DFT results

amorphous Ga-Zn-O with Ga:Zn = 5:1, O atom (bonded to 3 Ga; 2.64 Å from the defect) at an O vacancy holding one H (charge -1; as H on metal; the missing O was bonded to 3 Ga; nearest metals Ga at 1.6 Å, Ga at 1.7 Å, Ga at 2.2 Å, Ga at 3.2 Å and Ga at 3.3 Å); LAK on r2SCAN geometries (remark: such values missed their lab check; a learned potential made the glass; metals trap two of the electrons); quadrupole coupling C_Q of ¹⁷O 5.11 MHz
amorphous Ga-Zn-O with Ga:Zn = 2:1, O atom (bonded to 2 Ga and 1 Zn at 1.80 to 2.01 Å), defect-free quenched configuration #6; r²SCAN (remark: such values missed their lab check; a learned potential made the glass); quadrupole coupling C_Q of ¹⁷O 5.88 MHz; field-gradient asymmetry η 0.54